Relaxed structures from a DFT study of Sn at the coincidence interface of Rh(111) with Al-terminated α-Al2O3(0001)

They can include metastable forms and reference structures, such as a clean host or a free molecule. Learned potentials proposed many of the starting structures, and made any amorphous part.

A periodic cell (Al32O48Rh83Sn), relaxed in r2SCAN with the first 28 atoms held:
164
Lattice="8.0621 4.6547 0 -8.0621 4.6547 0 0 0 24.9" pbc="T T T"
O 1.308 0.843 20.363
O 2.65 3.04 20.363
O 0.077 3.103 20.363
O -2.723 3.17 20.363
O 5.339 3.17 20.363
O -3.954 5.43 20.363
O -1.381 5.367 20.363
O 4.108 5.43 20.363
O 6.681 5.367 20.363
O 1.308 5.498 20.363
O 2.65 7.694 20.363
O 0.077 7.758 20.363
Al -1.342 2.329 20.955
Al -5.374 4.656 20.955
Al 2.689 4.656 20.955
Al -1.342 6.983 20.955
Rh 0.012 1.549 23.277
Rh 2.687 1.564 23.277
Rh -4.019 3.876 23.277
Rh -1.344 3.892 23.277
Rh 1.336 3.872 23.277
Rh 4.043 3.876 23.277
Rh 6.718 3.892 23.277
Rh -2.695 6.2 23.277
Rh 0.012 6.203 23.277
Rh 2.687 6.219 23.277
Rh 5.367 6.2 23.277
Rh 1.336 8.527 23.277
Rh -1.343 0.787 0.534
Rh -5.375 3.115 0.535
Rh -2.679 3.094 0.533
Rh -0.014 3.098 0.536
Rh 2.688 3.116 0.536
Rh -6.711 5.422 0.536
Rh -4.043 5.426 0.535
Rh -1.345 5.442 0.536
Rh 1.352 5.422 0.536
Rh 4.018 5.426 0.533
Rh -2.679 7.751 0.537
Rh -0.012 7.753 0.536
Rh -1.345 2.326 2.719
Rh 1.342 2.328 2.695
Rh 4.029 2.328 2.7
Rh -5.377 4.655 2.717
Rh -2.69 4.655 2.699
Rh -0.002 4.654 2.7
Rh 2.685 4.654 2.72
Rh 5.374 4.655 2.698
Rh -1.346 6.981 2.716
Rh 1.342 6.981 2.696
Rh 4.03 6.981 2.701
Rh 0 9.308 2.703
Rh -0.001 1.548 4.9
Rh 2.686 1.551 4.901
Rh -4.034 3.878 4.898
Rh -1.35 3.878 4.901
Rh 1.337 3.877 4.906
Rh 4.027 3.88 4.901
Rh 6.718 3.879 4.9
Rh -2.691 6.208 4.906
Rh -0.003 6.203 4.901
Rh 2.683 6.206 4.899
Rh 5.371 6.206 4.907
Rh 1.345 8.53 4.909
Rh 1.339 0.777 7.1
Rh -2.695 3.103 7.101
Rh 0.005 3.11 7.077
Rh 2.693 3.105 7.099
Rh -4.039 5.423 7.104
Rh -1.345 5.423 7.1
Rh 1.345 5.436 7.104
Rh 4.024 5.433 7.1
Rh 6.717 5.429 7.095
Rh -2.692 7.744 7.078
Rh -0.009 7.758 7.101
Rh 2.674 7.763 7.09
Rh -1.352 2.326 9.243
Rh 1.34 2.329 9.238
Rh 5.37 4.657 9.232
Rh 4.031 2.326 9.283
Rh -5.372 4.648 9.286
Rh -2.704 4.648 9.268
Rh -0.003 4.649 9.284
Rh 2.68 4.667 9.281
Rh -1.35 6.979 9.254
Rh 1.348 6.977 9.272
Rh 4.018 6.986 9.288
Rh 0 9.307 9.29
Rh 0.01 1.605 11.424
Rh 1.398 3.834 11.425
Rh -1.405 3.872 11.444
Rh 4.004 3.921 11.44
Rh -5.443 6.165 11.448
Rh -2.63 6.168 11.426
Rh 0.001 6.276 11.446
Rh -1.392 8.489 11.425
Rh -4.037 3.917 11.541
Rh 2.645 6.185 11.538
Rh 1.419 8.482 11.453
Sn 5.374 6.194 11.656
Al -8.056 4.655 13.348
Al 4.034 2.328 13.357
Al 0.003 4.645 13.355
O 2.578 1.552 13.839
O 1.398 3.78 13.849
O -1.444 3.86 13.844
O 6.623 3.863 13.844
O -4.008 3.955 13.791
O 4.074 3.973 13.845
O -2.613 6.138 13.831
O 2.612 6.186 13.792
O 5.417 6.155 13.848
O 0.021 6.3 13.822
O 1.408 8.45 13.834
O 0.045 1.64 13.863
Al -4.055 2.342 14.525
Al -5.383 4.684 14.748
Al -1.311 2.328 14.787
Al 2.667 4.633 14.751
Al -1.342 6.983 14.789
Al 5.413 4.627 15.026
Al -2.688 4.703 14.994
Al 1.3 6.957 14.989
Al 1.344 2.326 15.058
O -2.731 3.033 15.869
O -5.288 3.105 15.856
O 3.978 5.502 15.873
O -1.344 0.888 16.012
O -0.114 3.046 16.017
O 2.697 3.233 16.006
O -6.608 5.356 16.005
O -4.129 5.38 15.991
O 1.435 5.374 15.989
O -1.355 5.529 15.989
O -2.595 7.716 15.997
O -0.077 7.697 15.988
Al 4.043 2.344 16.915
Al -0.021 4.661 16.914
Al 0.012 9.286 16.914
Al -4.029 2.329 17.058
Al -1.291 2.292 17.425
Al 2.635 4.632 17.405
Al -5.368 4.718 17.408
Al -1.344 6.981 17.397
O 0.05 1.423 18.2
O -2.775 1.602 18.194
O 2.777 1.656 18.196
O -4.03 3.781 18.189
O 4.053 3.805 18.166
O -1.288 3.936 18.169
O 1.213 3.907 18.196
O 6.813 3.949 18.19
O 0.015 6.093 18.189
O -2.794 6.251 18.189
O 2.773 6.26 18.189
O 1.272 8.553 18.164
Al 1.346 2.329 19.27
Al -2.685 4.662 19.256
Al 5.379 4.65 19.256
Al 1.34 6.982 19.255
Al 4.034 2.331 19.503
Al -8.059 4.653 19.504
Al -0.001 4.656 19.503
Al -4.03 2.328 19.553
